First-principles data

With a collision-limit estimate on ωB97M(2)//PBE0-D3(BJ), we obtain for the gas-phase reaction Ti(OMe)4(NH3) → Ti(OMe)4 + NH3 (remark: not checked against measurements; at the collision or kT/h limit) a log10 of an upper bound on the high-pressure rate constant in s⁻¹ at 400 °C of 13.1.
With a collision-limit estimate on r2SCAN-D4//PBE0-D3(BJ), we obtain for the gas-phase reaction TaCl4(NEt2) → TaCl4 + NEt2 (remark: not checked against measurements) a log10 of an upper bound on the high-pressure rate constant in s⁻¹ at 200 °C of -12.5, a log10 of an upper bound on the high-pressure rate constant in s⁻¹ at 300 °C of -6.8 and a log10 of an upper bound on the high-pressure rate constant in s⁻¹ at 400 °C of -2.9.
With a collision-limit estimate on PBE0-D3(BJ), we obtain for the gas-phase reaction CuCl(PF3) → CuCl + PF3 (remark: not checked against measurements) a log10 of an upper bound on the high-pressure rate constant in s⁻¹ at 200 °C of 0.7, a log10 of an upper bound on the high-pressure rate constant in s⁻¹ at 300 °C of 3.7 and a log10 of an upper bound on the high-pressure rate constant in s⁻¹ at 400 °C of 5.8.
Calculations on the gas-phase reaction Ni(C2H4)(CO)3 → Ni(C2H4)(CO)2 + CO with a collision-limit estimate on ωB97M(2)//PBE0-D3(BJ) (remark: not checked against measurements) yield a log10 of an upper bound on the high-pressure rate constant in s⁻¹ at 200 °C of 4.9, a log10 of an upper bound on the high-pressure rate constant in s⁻¹ at 300 °C of 7.1 and a log10 of an upper bound on the high-pressure rate constant in s⁻¹ at 400 °C of 8.6.
With a collision-limit estimate on PBE0-D3(BJ), we obtain for the gas-phase reaction AlCl(NMe2)2 → Al(NMe2)2 + Cl (remark: not checked against measurements) a log10 of an upper bound on the high-pressure rate constant in s⁻¹ at 200 °C of -37.8, a log10 of an upper bound on the high-pressure rate constant in s⁻¹ at 300 °C of -28.2 and a log10 of an upper bound on the high-pressure rate constant in s⁻¹ at 400 °C of -21.5.
Calculations on the gas-phase reaction SnCl4(NH3) → SnCl4 + NH3 with a collision-limit estimate on r2SCAN-D4//PBE0-D3(BJ) (remark: not checked against measurements) yield a log10 of an upper bound on the high-pressure rate constant in s⁻¹ at 200 °C of 9.7, a log10 of an upper bound on the high-pressure rate constant in s⁻¹ at 300 °C of 11.0 and a log10 of an upper bound on the high-pressure rate constant in s⁻¹ at 400 °C of 11.8.
Calculations on the gas-phase reaction CoCl → Co + Cl with a collision-limit estimate on ωB97M(2)//PBE0-D3(BJ) (remark: not checked against measurements) yield a log10 of an upper bound on the high-pressure rate constant in s⁻¹ at 200 °C of -24.6, a log10 of an upper bound on the high-pressure rate constant in s⁻¹ at 300 °C of -17.7 and a log10 of an upper bound on the high-pressure rate constant in s⁻¹ at 400 °C of -12.8.
With a collision-limit estimate on ωB97M-V//PBE0-D3(BJ), we obtain for the gas-phase reaction Ru(CO)4(NCMe) → Ru(CO)4 + MeCN (NCMe: acetonitrile) (remark: not checked against measurements) a log10 of an upper bound on the high-pressure rate constant in s⁻¹ at 200 °C of 9.2, a log10 of an upper bound on the high-pressure rate constant in s⁻¹ at 300 °C of 10.7 and a log10 of an upper bound on the high-pressure rate constant in s⁻¹ at 400 °C of 11.8.
With a collision-limit estimate on r2SCAN-D4//PBE0-D3(BJ), we obtain for the gas-phase reaction AlCl2(NC4H8) → AlCl2 + NC4H8 (NC4H8: pyrrolidino) (remark: not checked against measurements) a log10 of an upper bound on the high-pressure rate constant in s⁻¹ at 200 °C of -19.3, a log10 of an upper bound on the high-pressure rate constant in s⁻¹ at 300 °C of -12.5 and a log10 of an upper bound on the high-pressure rate constant in s⁻¹ at 400 °C of -7.7.
Calculations on the gas-phase reaction Zr(NH2)(NMe2)3 → Zr(NH2)(NMe2)2 + NMe2 with a collision-limit estimate on ωB97M(2)//PBE0-D3(BJ) (remark: not checked against measurements) yield a log10 of an upper bound on the high-pressure rate constant in s⁻¹ at 200 °C of -21.4, a log10 of an upper bound on the high-pressure rate constant in s⁻¹ at 300 °C of -14.3 and a log10 of an upper bound on the high-pressure rate constant in s⁻¹ at 400 °C of -9.4.
Calculations on the gas-phase reaction Bi(iBu)Cl2 → BiCl2 + iBu with a collision-limit estimate on ωB97M-V//PBE0-D3(BJ) (remark: not checked against measurements) yield a log10 of an upper bound on the high-pressure rate constant in s⁻¹ at 200 °C of -2.7, a log10 of an upper bound on the high-pressure rate constant in s⁻¹ at 300 °C of 1.3 and a log10 of an upper bound on the high-pressure rate constant in s⁻¹ at 400 °C of 4.1.
With a collision-limit estimate on PBE0-D3(BJ), we obtain for the gas-phase reaction NbMeCl4 → NbCl4 + Me (remark: not checked against measurements) a log10 of an upper bound on the high-pressure rate constant in s⁻¹ at 200 °C of 0.6, a log10 of an upper bound on the high-pressure rate constant in s⁻¹ at 300 °C of 3.6 and a log10 of an upper bound on the high-pressure rate constant in s⁻¹ at 400 °C of 5.8.